Calculations on a surface Ta atom (bonded to 5 N, and to Cl and Zr of the adsorbate; 0.5 Å below the adsorbate-free surface's top heavy atom; one of 2 alike) beside intact adsorbed ZrCl4 on clean (100) facet of the cubic polymorph of TaN (distorted structure) (adsorbed at an areal density of 0.65/nm²) with r2SCAN ΔSCF on r2SCAN+rVV10 geometries (remark: its lab check passed, but had no case like this; the thin slab distorts; the surface is metastable, as it has a lower form; the slab is probably too thin, so it may be 0.4 eV off; its calibration, in a metal, may not carry over) yield a Ta 4f7/2 BE (vs. E<sub>F</sub>, one-point calibration to experiment) of 23.82 eV. Calculations on a Ta atom (in Cl3Ta; bonded to 3 Cl, and to 4 Ta of the surface) of reacted TaCl5 (split into Cl3Ta (on Ta) and 2 × Cl (on Ta)) on bare Ta(110) (coverage 0.81 per nm²) with RPBE ΔSCF on r2SCAN+rVV10 geometries (remark: its lab check passed, but had no case like this; other products may be lower; less sure for a transition metal in a compound) yield a Ta 4f7/2 BE (vs. E<sub>F</sub>, one-point calibration to experiment) of 22.81 eV and a Ta 4f7/2 binding energy shift relative to the substrate peak of 1.24 eV. With r2SCAN ΔSCF on r2SCAN+rVV10 geometries, we obtain for a Ta atom (in C6H18N3Ta; bonded to 3 N, and to 2 O of the surface) of the adsorbed product of the step O-H* + O-Ta(NMe2)4* → (O)2Ta(NMe2)3* + HNMe2 (earlier: Ta(NMe2)5 binds at O-H and loses NMe2 as HNMe2) on amorphous Ta<sub>2</sub>O<sub>5</sub> surface at a coverage of 4.7 OH per nm² (adsorbed at an areal density of 0.79/nm²) (remark: its lab check passed, but had no case like this; one small patch, and a learned potential made the glass; the surface is metastable, as it has a lower form; its calibration, in a metal, may not carry over; the product may have lower forms; less sure for a transition metal in a compound) a binding energy E<sub>b</sub> of the tantalum 4f7/2 level with respect to the vacuum level of the surface without adsorbates (calibrated to one measured line) of 30.28 eV.